DFT results

CaMg4Te5 (I4/mmm) | r²SCAN+rVV10 (remark: the crystal is unstable) | reaction energy for loss of solid Te 1.93 eV per Te atom
K3BaY3Te7 (P3m1) | r²SCAN (remark: the crystal is unstable) | reaction energy for loss of solid Te 3.05 eV per Te atom
K2CaY2Te5 (R3m) | r²SCAN+rVV10 (remark: the crystal is unstable) | reaction energy for loss of solid Te 3.10 eV per Te atom
NaCaYTe3 (P3m1) | r²SCAN (remark: the crystal is unstable) | reaction energy for loss of solid Te 2.80 eV per Te atom
CaMg3Te4 (P4/mmm) | r²SCAN+rVV10 (remark: the crystal is unstable) | reaction energy for loss of solid Te 1.91 eV per Te atom
Rb2CaSc2Te5 (R3m) | r²SCAN (remark: the crystal is unstable) | reaction energy for loss of solid Te 2.28 eV per Te atom
Na2MgSc2Te5 (C2/m) | r²SCAN+rVV10 (remark: the crystal is unstable) | reaction energy for loss of solid Te 1.89 eV per Te atom